Computed values

Formula & Functional & Log10 of the holes per cm³ & Acceptor level [eV] & Log10 of the compensating charge per cm³ & Supersaturation [eV] \\
\hline
InP incorporating 15% AlP and 10^18.3 beryllium atoms per cm³, grown at 720 °C with anion share 0.75 under a hydrogen pressure of 10^−1 bar and subsequently heat-treated at 550 °C & VASP (PBEsol) & 18.19 & 0.0403 & 14.52 & 0.161 \\